We ran HSE on the zirconium tin oxide ZrSnO$_{3}$ [R-3] and found that its theoretical energy gap is 2.94 eV.